Calculated properties

tetragonal Ir₂Rh₂Y₃Zr (space group P4mm), 2 + 2 superlattice | MS2 | electronic density of states near the Fermi level (within about 0.4 eV) 0.527 states/eV per atom
Ta2Mo3W3 (space group Pmmn), 2 + 2 superlattice | HSE | enthalpy of formation -0.1 eV atom⁻¹
BaPtGaGe2 (space group I4mm) | MACE-MPA-0 (machine-learned potential) | enthalpy of formation -0.7 eV atom⁻¹
GaSe, two-dimensional structure, two layers, turned 180°, Se over a deeper Se | PBEsol+D3(BJ) | conduction band minimum below the vacuum level 3.9 eV
B2 AlCo (space group Pm-3m) | r²SCAN | theoretical bandgap energy 0.0 eV; vs observed: band gap = 0 eV (metallic, no gap)
tetragonal Ir₂Pt₂W (space group P4/m), 1 + 1 superlattice | PET-OMat-S (machine-learned potential) | G_VRH 144.4 GPa | modulus of elasticity (Hill average) 374.7 GPa | ν_H 0.297 | polycrystalline longitudinal sound velocity 4.878 km/s | polycrystalline shear wave velocity 2.622 km/s | θ_D^el 352.2 K
cubic Co₄CuTa (space group F-43m) | GGA-PBEsol | enthalpy of formation -0.1 eV atom⁻¹
monoclinic Co₂GeNb₂Si (space group P2₁/m), 2 + 2 superlattice | optB86b-vdW (remark: doubtful: it includes the strain energy of another functional's geometry) | enthalpy of formation -0.6 eV atom⁻¹
hexagonal O₃W (space group P6₃) | DFT-LDA | theoretical bandgap energy 2.3 eV; vs observed: O3W (phase not stated): band gap = 2.7 eV (indirect, approximate)
monoclinic InScSeTe (space group Pc), 2 + 2 superlattice | SG4 | enthalpy of formation -1.0 eV atom⁻¹
monoclinic CGa₂NZr₆ (space group C2/m), 1 + 1 superlattice | r²SCAN | mean bond length at the N site for 6-fold coordination 2.286 Å | mean bond length at the C site for 6-fold coordination 2.303 Å
Hf2Zr2RuRh3 (space group Amm2), 1 + 1 superlattice | PET-OMat-S (machine-learned potential) | θ_D^el 294.0 K
cubic Ir₂LiSi (space group Fm-3m) | r²SCAN+rVV10 | enthalpy of formation -0.7 eV atom⁻¹
SnGeSe4 (space group P2221), 2 + 2 superlattice | r²SCAN | mean bond length at the Sn site for 4-fold coordination 2.548 Å
hexagonal GeIr₂Sn (space group P-6m2), 3 + 3 superlattice | GGA-PBEsol | reflectivity at 589 nm 60.28 % | index of refraction at 589 nm 2.131 | k (589 nm) 3.415 | index of refraction at 193 nm 1.720 | k (193 nm) 2.559
trigonal AlGaN₂ (space group P3m1), 3 + 3 superlattice | HSE | crystallographic density D_x 4.768 g/cm3 | mean nearest-neighbor separation 1.907 Å | lattice parameter a 3.143 Å | unit cell dimension c 15.23 Å | mean bond length at the Ga site for 4-fold coordination 1.935 Å | mean bond length at the Al site for 4-fold coordination 1.901 Å